{"compound": "Ga2ZnCuDy", "space_group": "I4mm, no. 107", "method": "r2SCAN", "minimum over directions of the r2SCAN phonon-limited resistivity ρ at 300 K [μΩ-cm]": 13.43, "ratio of the largest to the smallest principal resistivity calculated with r2SCAN": 1.37, "phonon contribution to the resistivity at 77 K (Ziman formula, r2SCAN meta-GGA) [μΩ-cm]": 2.88, "temperature coefficient of resistivity (TCR) due to electron-phonon scattering at 300 K, calculated with r2SCAN [% per K]": 0.349, "electron transport lifetime τ_tr at 300 K (Drude model, r2SCAN) [fs]": 8.4, "Drude plasma frequency calculated with r2SCAN [eV]": 6.27}
{"compound": "rock-salt HfC", "space_group": "Fm-3m", "method": "r2SCAN", "minimum over directions of the r2SCAN phonon-limited resistivity ρ at 300 K [μΩ-cm]": 12.98, "ratio of the largest to the smallest principal resistivity calculated with r2SCAN": 1.00, "phonon contribution to the resistivity at 77 K (Ziman formula, r2SCAN meta-GGA) [μΩ-cm]": 0.96, "phonon-limited TCR at 300 K [% per K]": 0.509, "electron transport lifetime τ_tr at 300 K (Drude model, r2SCAN) [fs]": 27.9, "Drude plasma frequency calculated with r2SCAN [eV]": 3.67}
{"compound": "InLaTe", "space_group": "P4/nmm, no. 129", "method": "r2SCAN", "minimum over directions of the r2SCAN phonon-limited resistivity ρ at 300 K [μΩ-cm]": 57.70, "ratio of the largest to the smallest principal resistivity calculated with r2SCAN": 1.39, "phonon contribution to the resistivity at 77 K (Ziman formula, r2SCAN meta-GGA) [μΩ-cm]": 14.71, "temperature coefficient of resistivity (TCR) due to electron-phonon scattering at 300 K, calculated with r2SCAN [% per K]": 0.339, "electron transport lifetime τ_tr at 300 K (Drude model, r2SCAN) [fs]": 3.3, "Drude plasma frequency calculated with r2SCAN [eV]": 4.85}
{"compound": "ordered Hf0.5Zr0.5N", "space_group": "P4/mmm, no. 123", "method": "r2SCAN", "minimum over directions of the r2SCAN phonon-limited resistivity ρ at 300 K [μΩ-cm]": 14.71, "ratio of the largest to the smallest principal resistivity calculated with r2SCAN": 1.00, "phonon contribution to the resistivity at 77 K (Ziman formula, r2SCAN meta-GGA) [μΩ-cm]": 1.73, "temperature coefficient of resistivity (TCR) due to electron-phonon scattering at 300 K, calculated with r2SCAN [% per K]": 0.411, "electron transport lifetime τ_tr at 300 K (Drude model, r2SCAN) [fs]": 4.1, "Drude plasma frequency calculated with r2SCAN [eV]": 9.06}